α-cristobalite SiO2(101) with a single-silanol density of 4.9 nm⁻², band of the rock of CH2 bonded to C and N (mixed with the torsion of OH bonded to Si; C-C stretch of CH2 bonded to two C; the 2nd highest in wavenumber of 4 such; one mode per cell) at the reacting site after the step O-H* + SiMe3(NC4H8) → O-SiMe2(NC4H8)* + CH4, 1.6 nm² surface cell by r2SCAN+rVV10 (remark: such values missed their lab check in r2SCAN+rVV10; the product may have lower forms) => band position (harmonic approximation) 1059 cm^-1
bare monoclinic HfO2 (-111) slab, band of the skeletal bend at Si bonded to two C, N and O (mixed with the antisymmetric Hf-O stretch of O bonded to two Hf and Si; the higher in wavenumber of 2 such; one mode per cell) at the reacting site after the step SiMe2(NMe2)2 → SiMe2(NMe2)* + NMe2*, 1.3 nm² surface cell by rev-vdW-DF2 (remark: such values missed their lab check in r2SCAN+rVV10; the product may have lower forms; less sure, as it couples to atoms that were held) => band position (harmonic approximation) 473 cm^-1